Formula & Symmetry & Method & V/N [Å3/atom] \\
\hline
BaPdGe & P2₁3 & PET-OMat-S (machine-learned potential) & 27.2 \\
ordered Sn₀.₇₅Si₀.₂₅O₂ & P3m1 & rigid-ion Morse (force field) & 25.6 \\